cubic ZrRuTe (space group F-43m)
functional: r2SCAN
formation enthalpy: -0.83 eV/atom

rhombohedral V2WB6 (space group R-3m)
functional: HISS
calculated band gap: 0.00 eV